SiOCH, modeled as methylated amorphous SiO$_2$ with 2.8 Si-CH$_3$ and 1.4 OH per nm², bis(ethylcyclopentadienyl)ruthenium adsorbed on a full inhibitor layer of butyltrihydroxysilane (bound by Si(nBu)(OH)3 → SiC4H11O3* + H*; 2.8 per nm²), supercell area of 1.45 nm² by HSE06-D3(BJ)//r2SCAN+rVV10 (remark: not checked against measurements; one patch of a glass that a learned potential made; the slab may have a lower form) → E$_{ads}$ of the molecule (negative = bound) -0.82 eV